Calculated properties

vanadium manganese nickel arsenide VMnNi2As2 in P-4m2, no. 115 by r²SCAN => volume 15 Å³/atom
half-Heusler ScAuSn in F-43m, no. 216 by the RPA on formation and cohesion (on PBEsol's orbitals) => cohesive energy by the RPA 4.13 eV per atom
LaBi2O4I in P4/mmm, no. 123 by HSE06+D3 => net magnetic moment 0.0 μB/atom
lutetium tantalum oxide LuTaO4 in P21212, no. 18 by HSE06 => net magnetic moment 0.0 μB/atom